{"formula": "β-Si3N4", "sg": "P63/m", "case": "Ti on Si's site, charge -1, spin 1/2, about Cs symmetry, nucleus: N with 2 Si at 1.67 Å and 1 Ti at 1.94 Å, 1.94 Å from the atom with the most spin", "xc": "PBEsol on HSE06 geometries", "isotropic ¹⁴N hfcc [MHz]": -3.99, "nitrogen-14 anisotropic hyperfine parameter (A∥ − a)/2 [MHz]": -0.67, "quadrupolar coupling constant CQ for nitrogen-14 [MHz]": 1.12, "N↑ − N↓ in the atom's Voronoi cell [electrons]": 0.013}